Calculated properties

DFT (r2SCAN) predicts that Ni2CoSi6 (space group P-3m1) has a G-modulus of 90 GPa and an elastic modulus of 232 GPa.

DFT (r2SCAN) predicts that Ni3Sb (space group Cmcm) has a G-modulus of 53 GPa and an elastic modulus of 143 GPa.

DFT (r2SCAN) gives Ti5Si3B (space group P6_3/mcm) a G-modulus of 121 GPa and an elastic modulus of 291 GPa.

r²SCAN+rVV10 predicts that AlZnCdAgS4 (space group I-4) has a G-modulus of 22 GPa and an elastic modulus of 61 GPa.

DFT (PBEsol) gives half-Heusler titanium cobalt antimonide a G-modulus of 82 GPa and an elastic modulus of 210 GPa. In the lab, it shows a Young's modulus of 196 GPa (half-Heusler, polycrystal, spark plasma sintered, PEM).

DFT (r2SCAN) predicts that TaMoC (space group P4/nmm) has a G-modulus of 162 GPa and an elastic modulus of 410 GPa.

DFT (r2SCAN) predicts that Re24Hf5 (space group I-43m) has a G-modulus of 108 GPa and an elastic modulus of 291 GPa.

DFT (r2SCAN) gives Rh4In3Li2NaF24 (space group R-3) a G-modulus of 30 GPa and an elastic modulus of 74 GPa.

r²SCAN+rVV10 predicts that In3AgAs2Se2 (space group P-4m2) has a G-modulus of 18 GPa and an elastic modulus of 50 GPa.

DFT (PBEsol) gives Pt2Ca3 (space group P4/mbm) a G-modulus of 29 GPa and an elastic modulus of 75 GPa.

r²SCAN+rVV10 gives Sr4GeTe2 (space group Pbam) a G-modulus of 17 GPa and an elastic modulus of 42 GPa.

r²SCAN+rVV10 gives BiSc5Sb4 (space group I4/m) a G-modulus of 41 GPa and an elastic modulus of 102 GPa.

r²SCAN+rVV10 predicts that RuPdTe4 (space group P2_1/c) has a G-modulus of 46 GPa and an elastic modulus of 120 GPa.

DFT (r2SCAN) gives larnite (dicalcium silicate) a G-modulus of 57 GPa and an elastic modulus of 145 GPa. In the lab, Ca2SiO4 (phase not stated) shows a Young's modulus of 140 GPa.

DFT (r2SCAN) gives ZnNdPO (space group R-3m) a G-modulus of 57 GPa and an elastic modulus of 145 GPa.

DFT (r2SCAN) predicts that NbHf5Sc2N8 (space group P4/mmm) has a G-modulus of 171 GPa and an elastic modulus of 423 GPa.

DFT (r2SCAN) gives La6O10 (space group C2/m) a G-modulus of 40 GPa and an elastic modulus of 108 GPa.

DFT (r2SCAN) gives lithium stannate (space group C2/c) a G-modulus of 76 GPa and an elastic modulus of 187 GPa.

DFT (r2SCAN) gives In2SiO5 (space group P-1) a G-modulus of 66 GPa and an elastic modulus of 170 GPa.

DFT (r2SCAN) predicts that BiHf2 (space group C2/m) has a G-modulus of 54 GPa and an elastic modulus of 138 GPa.

DFT (r2SCAN) predicts that Ba3NiNb2O9 (space group P-3m1) has a G-modulus of 84 GPa and an elastic modulus of 212 GPa.

DFT (PBEsol) predicts that MgSc2C (space group P3m1) has a G-modulus of 34 GPa and an elastic modulus of 86 GPa.

DFT (r2SCAN) gives ScZrBe2Si2 (space group P-3m1) a G-modulus of 107 GPa and an elastic modulus of 249 GPa.

r²SCAN+rVV10 predicts that PbCa2F6 (space group P-6) has a G-modulus of 42 GPa and an elastic modulus of 110 GPa.